{"compound": "WMo3Te8", "space_group": "Pm", "method": "PBE+D3(BJ)", "shortest distance from Mo to its first shell of neighbours [Å]": 2.695, "longest distance from Mo to its first shell of neighbours [Å]": 2.878}
{"compound": "Ga3PAs2", "space_group": "Imm2", "method": "r2SCAN0", "computed band gap [eV]": 2.75}